Calculated properties

DFT (PBEsol) gives Ni2CuIn [#119] a density of states within about 0.2 eV of the Fermi energy of 0.577 states/eV per atom, an average Fermi velocity of 4.906 10⁵ m/s, an arithmetic mean of the Voigt and Reuss shear moduli of 50.94 GPa, a VRH-averaged elastic modulus E of 138.5 GPa, a C11 of 201.1 GPa and a C12 of 144.2 GPa.

DFT-LDA gives the MnFe2CoNi2 (110) surface [#123] (6.9 Å thick) a net spin moment of 1.9 μB per atom.

DFT (PBEsol) gives a Zn atom occupying a Ni lattice site in ScNi4Au [#216] (3.12% Zn doping) a density of states within about 0.4 eV of the Fermi energy of 1.080 states/eV per atom.

HSE06 hybrid DFT predicts that CaZnGa3 [I4mm] (remark: doubtful: it includes the strain energy of another functional's geometry) has a formation energy per atom of -0.4 eV/atom.

HSE06 hybrid DFT predicts that a Zr atom occupying an Y lattice site in YScIn2N4 [#11] (1 of 4 replaced) has a substitution energy E_sub of 0.9 eV.

DFT (PBEsol) predicts that a neutral Ti vacancy (next to 4 O) in Ti8CO4 [P-4m2] (26-atom cell) has a density of states within about 0.4 eV of the Fermi energy of 0.642 states/eV per atom.

r2SCAN meta-GGA predicts that In substituting for Al in BaCaCuAl [R3m] (1 in 7) has a substitution energy E_sub of -0.3 eV.

HSE06 hybrid DFT predicts that neutral Ge on the N site (next to 3 Ge and 1 Si) in SnGe4SiN8 [#216] (relative to the pure elements, supercell of 28 atoms) (remark: doubtful: it includes the strain energy of another functional's geometry) has a formation enthalpy of 6.0 eV.